When a (010)-oriented Sc2Pt2Ga3Al surface in Cm, #8 (6.3 Å thick film) is calculated with SevenNet-0 (machine-learned potential), the γ_surf is 1.17 J/m2.

We ran PBEsol+D3 on the (100) surface of K4AgCl5 in I4 (19.1 Å film) (remark: doubtful: it includes the strain energy of another functional's geometry) and found that its γ_surf is 0.35 J/m2.

We ran r2SCAN+SOC on the (10-10) surface of Nb2PtAl3 in P63/mmc (4.5 Å film) (remark: doubtful: it includes the strain energy of another functional's geometry) and found that its γ_surf is 2.15 J/m2.

When a (110)-oriented RhZn surface in Pm-3m, #221 (18.9 Å thick film) is calculated with r²SCAN, the γ_surf is 1.90 J/m2.

We ran HISS on a (001)-oriented Ni4Al surface in I4/m, #87 (3.5 Å thick film) (remark: doubtful: it includes the strain energy of another functional's geometry) and found that its γ_surf is 2.37 J/m2.

We ran PBEsol+SOC on a (001)-oriented TlAt surface in Fm-3m, #225 (3.5 Å thick film) and found that its γ_surf is 0.13 J/m2.

We ran HSE06 on the (110) surface of Sc5MnCu4 in P4/mmm (4.5 Å film) (remark: doubtful: it includes the strain energy of another functional's geometry) and found that its γ_surf is 1.26 J/m2.

When a (100)-oriented Pd4Te surface in Fdd2, #43 (9.6 Å thick film) is calculated with mBEEF (remark: doubtful: it includes the strain energy of another functional's geometry), the γ_surf is 0.82 J/m2.

When a (100)-oriented Ca3Zn surface in Pnma, #62 (11.8 Å thick film) is calculated with r²SCAN, the γ_surf is 0.64 J/m2.

When a (001)-oriented Ca8PN4 surface in F-43m, #216 (10.5 Å thick film) is calculated with r²SCAN (remark: doubtful: it includes the strain energy of another functional's geometry), the γ_surf is 0.49 J/m2.

When a (001)-oriented VW4Si10 surface in Fmmm, #69 (11.3 Å thick film) is calculated with r2SCAN+SOC (remark: doubtful: it includes the strain energy of another functional's geometry), the γ_surf is 2.43 J/m2.

When the (10-11) surface of Pt2PdIn4 in R-3m (3.6 Å film) is calculated with HSE06 (remark: doubtful: it includes the strain energy of another functional's geometry), the γ_surf is 0.75 J/m2.

We ran PBEsol on a (100)-oriented LaPtGa2 surface in Cmcm, #63 (8.7 Å thick film) and found that its γ_surf is 1.25 J/m2.

When a (110)-oriented Ag5Cu2 surface in I4/mmm, #139 (10.0 Å thick film) is calculated with PBEsol, the γ_surf is 1.22 J/m2.

We ran HSE06 on the (100) surface of Pd7SnGe2 in I4/mmm (8.0 Å film) (remark: doubtful: it includes the strain energy of another functional's geometry) and found that its γ_surf is 1.22 J/m2.

We ran PBEsol on a (110)-oriented La5NS4 surface in I4/mmm, #139 (5.7 Å thick film) and found that its γ_surf is 0.62 J/m2.

When a (010)-oriented RuPSe surface in P21/c, #14 (11.8 Å thick film) is calculated with MS1 (remark: doubtful: it includes the strain energy of another functional's geometry), the γ_surf is 1.23 J/m2.

We ran MS0 on a (010)-oriented Ag2GeTe3 surface in Imm2, #44 (13.1 Å thick film) (remark: doubtful: it includes the strain energy of another functional's geometry) and found that its γ_surf is 0.20 J/m2.

We ran PET-OMat-S (machine-learned potential) on a (100)-oriented Y2IrNi surface in P21/m, #11 (15.6 Å thick film) and found that its γ_surf is 0.81 J/m2.

We ran PBEsol on the (100) surface of SrRhNiGa2 in I-4m2 (8.2 Å film) and found that its γ_surf is 1.28 J/m2.

When a (110)-oriented BeHgS2 surface in I-42d, #122 (3.8 Å thick film) is calculated with PBEsol+D3(BJ) (remark: doubtful: it includes the strain energy of another functional's geometry), the γ_surf is 0.62 J/m2.

When a (111)-oriented Cs2NpBr6 surface in Fm-3m, #225 (12.7 Å thick film) is calculated with PET-OMat-S (machine-learned potential), the γ_surf is 0.03 J/m2.

When a (010)-oriented Ga3Al2NP4 surface in Cm, #8 (5.6 Å thick film) is calculated with SevenNet-0 (machine-learned potential), the γ_surf is 0.67 J/m2.

When a (001)-oriented Ti2Te surface in I4/mmm, #139 (13.1 Å thick film) is calculated with PBEsol, the γ_surf is 2.44 J/m2.

When a (001)-oriented CdSe surface in P42/mnm, #136 (6.5 Å thick film) is calculated with PBEsol, the γ_surf is 0.37 J/m2.

We ran r²SCAN on a (001)-oriented BaSO4 surface in Pnma, #62 (10.7 Å thick film) and found that its γ_surf is 0.41 J/m2.

When a (0001)-oriented NiCu2 surface in P-3m1, #164 (6.1 Å thick film) is calculated with LDA (remark: doubtful: it includes the strain energy of another functional's geometry), the γ_surf is 1.89 J/m2.

When the (111) surface of Ni6BSn2 in Fm-3m (17.4 Å film) is calculated with r²SCAN, the γ_surf is 1.34 J/m2.

When a (100)-oriented In3NP2 surface in Imm2, #44 (7.9 Å thick film) is calculated with MS-PBEl (remark: doubtful: it includes the strain energy of another functional's geometry), the γ_surf is 0.59 J/m2.

We ran r²SCAN on a (010)-oriented Ba3Ag2Sn2 surface in C2/m, #12 (7.4 Å thick film) and found that its γ_surf is 0.66 J/m2.

We ran MACE-MPA-0 (machine-learned potential) on a (11-20)-oriented TiTa2NbMo4 surface in R-3m, #166 (6.8 Å thick film) and found that its γ_surf is 2.57 J/m2.

When a (11-20)-oriented Mg4Pt2InAl surface in P-6m2, #187 (9.0 Å thick film) is calculated with HSEsol (remark: doubtful: it includes the strain energy of another functional's geometry), the γ_surf is 1.19 J/m2.